orthorhombic B4P3Sb in Amm2, no. 38, -0.75% uniaxial strain along [001] / GFN1-xTB (tight binding) / E_strain 0.517 meV/atom / uniaxial normal stress (compression negative) -1.689 GPa
Cs2KNaOI2 in Immm, +2.4% biaxial strain in the (001) plane, other dimensions held / r²SCAN / E_strain 5.470 meV/atom / half-trace of the in-plane stress tensor (compression negative) 0.894 GPa
delafossite CuYO2 in R-3m, no. 166, +0.8% biaxial strain in the (0001) plane / PET-OMAD-S+D3(BJ) (machine-learned potential) / E_strain 1.207 meV/atom / half-trace of the in-plane stress tensor (compression negative) 1.605 GPa
rhombohedral Al4GaPSb4 in R3m, no. 160, +1% biaxial strain in the (0001) plane / PBEsol / E_strain 2.041 meV/atom / half-trace of the in-plane stress tensor (compression negative) 1.186 GPa
orthorhombic TiSi3C4 in Amm2, no. 38, +2.25% uniaxial strain along [010], other dimensions held / PBEsol / E_strain 6.153 meV/atom / uniaxial normal stress (compression negative) 8.146 GPa
hexagonal Ga4Se3S in P63mc, no. 186, +2.4% biaxial strain in the (0001) plane / rVV10 / E_strain 8.743 meV/atom / half-trace of the in-plane stress tensor (compression negative) 2.227 GPa
rhombohedral InScN2 in R3m, no. 160, -1.5% biaxial strain in the (0001) plane, other dimensions held / PBEsol / E_strain 7.722 meV/atom / half-trace of the in-plane stress tensor (compression negative) -5.478 GPa
orthorhombic InHg2KSe4 in I222, no. 23, +4.5% shear strain between [100] and [010] / PET-OMAD-S (machine-learned potential) / E_strain 2.315 meV/atom / stress in shear 0.558 GPa
tetragonal SrC2, +2.4% biaxial strain in the (110) plane / AM05 / E_strain 8.312 meV/atom / half-trace of the in-plane stress tensor (compression negative) 2.971 GPa
monoclinic GaAlIn2As2Sb2 in Pm, no. 6, +1.5% biaxial strain in the (001) plane / PET-OMAD-S (machine-learned potential) / E_strain 3.847 meV/atom / half-trace of the in-plane stress tensor (compression negative) 1.434 GPa
rhombohedral HgCd4SSe4 in R3m, no. 160, +1.6% biaxial strain in the (0001) plane, other dimensions held / r²SCAN / E_strain 5.249 meV/atom / half-trace of the in-plane stress tensor (compression negative) 1.801 GPa
cubic PbZr3Ba4O12 in Im-3m, no. 229, +0.8% uniaxial strain along [111] / PBEsol / E_strain 0.588 meV/atom / uniaxial normal stress (compression negative) 1.586 GPa
orthorhombic AlInPAs in Pmm2, no. 25, +1.5% uniaxial strain along [001] / GFN1-xTB (tight binding) / E_strain 0.617 meV/atom / uniaxial normal stress (compression negative) 0.575 GPa
triclinic Zn2Cu4Si2Se5S3 in P1, no. 1, +4.5% shear strain between [001] and [100] / CHGNet 0.3.0 (machine-learned potential) / E_strain 1.120 meV/atom / stress in shear 0.363 GPa
MoTe2 in P-6m2, +1% biaxial strain in the (0001) plane / LDA / E_strain 2.308 meV/atom / half-trace of the in-plane stress tensor (compression negative) 1.448 GPa
trigonal TiZrHfBa3O9 in P3m1, no. 156, -1% biaxial strain in the (0001) plane / r²SCAN / E_strain 3.073 meV/atom / half-trace of the in-plane stress tensor (compression negative) -3.560 GPa
B2 CoTi in Pm-3m, no. 221, +2.25% shear strain between [001] and [110] / PET-OMat-S (machine-learned potential) / E_strain 1.402 meV/atom / stress in shear 1.496 GPa
2H-SiC in P63mc, -1.2% uniaxial strain along [1-100] / LDA / E_strain 2.341 meV/atom / uniaxial normal stress (compression negative) -5.949 GPa
orthorhombic GeSi3 in Pmmn, no. 59, +3% biaxial strain in the (001) plane / GFN1-xTB (tight binding) / E_strain 14.49 meV/atom / half-trace of the in-plane stress tensor (compression negative) 3.280 GPa
rhombohedral HgMgLi2F6 in R3, no. 146, +3% uniaxial strain along [0001] / MACE-MPA-0 (machine-learned potential) / E_strain 1.907 meV/atom / uniaxial normal stress (compression negative) 1.630 GPa
cubic TiCu3LiTe4 in P-43m, no. 215, +4.5% biaxial strain in the (111) plane, other dimensions held / WC / E_strain 27.01 meV/atom / half-trace of the in-plane stress tensor (compression negative) 3.545 GPa
full-Heusler AlFe2Ta, +2.4% biaxial strain in the (110) plane, other dimensions held / PBEsol / E_strain 23.86 meV/atom / half-trace of the in-plane stress tensor (compression negative) 12.23 GPa
monoclinic HgLiBr3 in C2/m, no. 12, +0.5% biaxial strain in the (001) plane / PBEsol+D3(BJ) / E_strain 0.120 meV/atom / half-trace of the in-plane stress tensor (compression negative) 0.144 GPa
orthorhombic NbAlO4 in Cmmm, no. 65, +1% biaxial strain in the (100) plane / TM / E_strain 3.495 meV/atom / half-trace of the in-plane stress tensor (compression negative) 5.764 GPa